SiO2/Si3N4 stack, N atom (bonded to 1 H at 1.03 Å and 3 Si at 1.81 to 2.06 Å; 4.8 Å from the defect's centre; 3.2 Å into the amorphous Si3N4 from the interface) at an N vacancy (charge +1; 5.8 Å into the amorphous Si3N4 from the interface) in a stack
functional: HSE06 ΔSCF
remark: atoms' shifts narrowly missed their lab check; one small model of the interface; atoms move off their sites
N 1s binding energy shift with respect to the same atom without the defect: 2.16 eV

amorphous In-Ga-Zn oxide (In:Ga:Zn = 1:1:2), O atom (bonded to 2 Ga and 1 Zn; 2.97 Å from the defect) at an O vacancy holding one H (charge +1; as H on metal; the missing O was bonded to 2 Ga and 1 Zn; nearest metals Ga at 1.7 Å, Ga at 1.9 Å, Zn at 2.0 Å, In at 3.2 Å and Zn at 3.4 Å)
functional: DFT (r2SCAN)
remark: not checked against measurements; a learned potential made the glass; without the cell's charged background, about 0.2 eV higher per unit of positive charge; with the core hole its sign may differ
initial-state O 1s core-level shift (CLS) from the mean O binding energy in the defect-free film: 0.03 eV
O 1s BE shift (initial state only, same atom, defective minus pristine): 0.26 eV

wurtzite GaN in P63mc, Mg_Ga–Va_N pair, ground-state structure at each charge state q
functional: DD-r²SCAN
remark: not checked against measurements
relaxation volume of the defect with charge 0: 0.5 Å³
strain derivative of the formation energy in charge state 0 under tensile biaxial strain in the (001) plane: -5 meV/%
strain coefficient of the formation energy for uniaxial stress along [100], tension positive, charge state q = 0: -2 meV/%

[Pb(NH3)4(H2O)]²⁺ complex in water, roughly square pyramidal, singlet
functional: ωB97M-V/SMD//B3LYP-D4 with no outer waters
HOMO energy: -9.740 eV
LUMO level (possibly a diffuse orbital): 0.576 eV
continuum solvation energy: -824.3 kJ/mol
dipole moment about the center of mass: 6.83 D

H-covered 4H-SiC(000-1) with bilayer steps, reaction SiH2Cl2(g) + H* → SiH2Cl* + HCl(g) (exchange with a surface group; the two bonds swap partners) at a surface Si atom at a step's edge, 2.62 nm² cell
functional: r²SCAN+rVV10
ZPE contribution to the surface reaction barrier Ea, referenced to the adsorbed reactant: -0.09 eV
ΔZPE of the transition state relative to the separated reactants: -0.08 eV
ZPE contribution to the adsorption energy of the precursor state before reaction: 0.01 eV
ΔE_ZPE of the overall reaction, from separated reactants to separated products: -0.07 eV

bare Ru(0001), acetic acid adsorbed, 1.01 nm² cell
functional: r²SCAN+rVV10
molecular adsorption energy (negative if bound): -1.11 eV

(0001)-oriented graphite, one impact of a neutral 14 eV Ar atom, incidence angle 45° from the surface normal, impact parameters 1.26 and 0.43 Å to two top-layer C atoms, slab at 0 K, depth measured from the topmost host atom, positive inward
functional: r²SCAN molecular dynamics
remark: one trajectory, not a mean
kinetic energy (KE) of the substrate atoms at a simulation time of 1.3 fs: 0.00 eV
kinetic energy (KE) of the substrate atoms at a simulation time of 9.2 fs: 0.00 eV
kinetic energy (KE) of the substrate atoms at a simulation time of 17.2 fs: 0.02 eV
kinetic energy (KE) of the substrate atoms at a simulation time of 25.6 fs: 0.34 eV
kinetic energy (KE) of the substrate atoms at a simulation time of 33.1 fs: 1.55 eV
kinetic energy (KE) of the substrate atoms at a simulation time of 35.2 fs: 2.00 eV

P-doped amorphous SiO2 (PSG) with eight Si atoms for every P atom (simulation cell Si32P4O74), reaction P-O + H2 → P-H + H-O of one molecule with one P-O bond, at one 1.55 Å bond picked for a low transition state, with the attacked P bonded to 4 O, and the leaving O to 1 P and 1 Si at an angle of 147° to the bond, with the molecule beside it, before it reacts
functional: r²SCAN+rVV10
remark: the glass is a bond-switching model
distance of the departing oxygen atom from the attacked phosphorus atom: 1.55 Å
interatomic distance from the attacked P center to the attacking H of the reacting molecule: 3.84 Å
d(H_attacking–H_transferred): 0.75 Å
O(leaving)–H(transferred) distance: 3.37 Å

oxygen atom at a regular site near the amorphous Al2O3/amorphous InGaZn4O7 interface, 6.4 Å into the amorphous InGaZn4O7 from interface 1, total charge +1, reaction: O-H → H on another O, sought towards the channel's middle
functional: DFT (r2SCAN)
remark: one path at one site in one model; not checked against measurements
barrier for the forward reaction: 0.55 eV

TiN(111) capped with a complete NH layer in place of the next N layer, reaction N-H* + Hf(NMe2)4 → N-Hf(NMe2)3* + HNMe2 (Hf(NMe2)4 = tetrakis(dimethylamido)hafnium), 0.93 nm² surface unit cell
functional: r²SCAN+rVV10
remark: includes a surface proton's move
r(Hf–N) for the bond formed, product structure: 2.37 Å

2H-AlN, B_i, +1 charge state, 1 × 10²⁰ defects per cm³, excluding scattering by free carriers, isotropic average
functional: HSE06 (partly with r²SCAN force constants) + T-matrix and Boltzmann transport
remark: the same calculation in r2SCAN missed its lab check on dopants that give free carriers; the defect's scattering is probably a little low
lattice thermal conductivity κL at 200 K: 249 W m-1 K-1
lattice thermal conductivity κL at 400 K: 122 W m-1 K-1
lattice thermal conductivity κL at 600 K: 84.5 W m-1 K-1

isolated system of one neutral aluminum atom and one neutral molybdenum atom, most stable electronic state found within the spin-unrestricted approach
functional: scalar-relativistic r²SCAN
⟨S²⟩ at 0.5 Å: 0.78
⟨S²⟩ at 0.6 Å: 0.77
⟨S²⟩ at 0.7 Å: 1.11
⟨S²⟩ at 0.8 Å: 0.80
⟨S²⟩ at 0.9 Å: 0.77
⟨S²⟩ at 1 Å: 0.76